Simulation summary

At the r²SCAN level, hydrogen interstitial defect in a-In-Zn-O, In/Zn = 2/1 (168-atom cell, configuration 2) (remark: a learned potential made the glass; not checked against measurements) shows an arithmetic mean of the energies at all O sites, relative to the lowest-energy form found, at charge +1 of 0.86 eV and a standard deviation of the energy over all O sites, charge +1 of 0.41 eV.
At the r²SCAN+rVV10 level, the band of the Al-F stretch of F bonded to Al (the lower in wavenumber of 2 such; 9 modes per cell) on fluorinated α-Al2O3(1-102), with 8.2 terminal F and 8.2 bridging F per nm² (A_cell = 1.2 nm²) shows a d_avg of the bonds involved in the stretching mode of 1.625 Å and a longitudinal Cartesian force constant between the bonded atoms of 31.3 eV/Å².
According to rev-vdW-DF2, an ordered monolayer of the silanetriol C12H28O3Si (O-H* + R-Si(OH)3 → O-Si(OH)2R* + H2O, R = dodecyl) on 4H-SiC(0001), with one OH on each top Si atom (4.88 molecules per nm², 2 per cell) (remark: on the hexagonally stacked one of this polytype's two terraces; the silanes aren't cross-linked) has a number of gauche torsions along the tails, Ng of 0 per cell, a mean count of surface attachment bonds of 1 per molecule and an average Si–O bond length (molecule–surface) of 1.65 Å.
According to HSE06+rVV10 on r²SCAN+rVV10 geometries, one Pb atom on free-standing graphene with a six-atom hole (one ring) whose 6 rim atoms are replaced by N (remark: the same calculation in r2SCAN+rVV10 missed its lab check) has an E_ads at the most favorable site, referenced to the isolated atom, positive for binding of 4.56 eV and an energy relative to an adatom on the pristine sheet at its deepest site of -4.10 eV.
At the r²SCAN level, an O atom (bonded to 1 Ga and 2 Zn at 1.78 to 1.95 Å) in low-density a-InGaZnO₄ model with ρ = 5.53 g·cm⁻³ (pristine, quenched model 8) (remark: such values missed their lab check; a learned potential made the glass) shows a nuclear quadrupole coupling constant C_Q of ¹⁷O of 5.18 MHz and an EFG tensor asymmetry of 0.57.
According to scalar-relativistic MP2, a neutral P atom interacting with a neutral Ca atom in vacuum (lowest state found, E(AB) − E(A) − E(B)) (remark: not checked against measurements) has an interaction potential at an internuclear distance of 0.45 Å of 946.4 eV, an interaction potential at an internuclear distance of 0.5 Å of 708.5 eV, an interaction potential at an internuclear distance of 0.6 Å of 429.4 eV, an interaction potential at an internuclear distance of 0.7 Å of 283.2 eV, an interaction potential at an internuclear distance of 0.8 Å of 192.5 eV and an interaction potential at an internuclear distance of 0.9 Å of 126.6 eV.
According to vdW-DF2, TiCl₄ on clean NiAl(110) (coverage 1.08 × 10¹⁴ cm⁻², molecular state) (remark: the same calculation in r2SCAN+rVV10 missed its lab check) has an E_ads (negative for stable adsorption) of -0.71 eV.
According to harmonic transition-state theory on RPBE//rev-vdW-DF2, CH₃OH* → CH₂OH* + H* on Mo(110) precovered with 2.7 CH₂CHCH₂/nm² (lateral cell area: 1.12 nm²) (remark: any barrier to entering the layer is left out) has a common logarithm of the reaction probability per surface collision from the gas phase at 300 °C, layer blocking not included of -10.9.
According to HISS + one-dimensional multiphonon theory with HSE06 coupling, a substitutional Bi impurity at the In site in c-indium oxide (In site, CN = 6 (O), d_avg = 2.19 Å, M = 1 μB (q = +1), 0 μB (q = 0)) (remark: near or past the s-wave limit, so it only shows fast capture; such values missed their lab check badly, and real capture can be far faster) has a direct MPE electron capture cross section at 300 K (initial charge +1) of 3.7e-13 cm².
According to ωB97M-V//PBE0-D3(BJ), the gas-phase reaction La(OEt)3 → La(OH)(OEt)2 + C2H4 (remark: not checked against measurements) has a Δ‡H at 298 K (one step) of 273.4 kJ/mol, a Gibbs free energy of activation at 298 K and 1 bar (one step) of 271 kJ/mol, a Gibbs free energy of activation at 500 K and 1 bar (one step) of 270 kJ/mol and a Gibbs free energy of activation at 700 K and 1 bar (one step) of 268 kJ/mol.
According to scalar-relativistic MP2, a neutral H atom interacting with a neutral Lu atom in vacuum (lowest state found, E(AB) − E(A) − E(B)) (remark: not checked against measurements) has an interaction potential at an internuclear distance of 1.3 Å of 0.042 eV, an interaction potential at an internuclear distance of 1.4 Å of -1.239 eV and an interaction potential at an internuclear distance of 1.5 Å of -2.098 eV.
According to RPBE, the Al adatom on a D0_22-structured Al₃Hf(001) slab terminated by Al atoms (lowest-energy displacement pattern found for the top atoms in the termination's own unit cell) (remark: not checked against measurements) has an effective energy of formation at 300 °C with respect to the bulk stoichiometric crystal of 0.21 eV.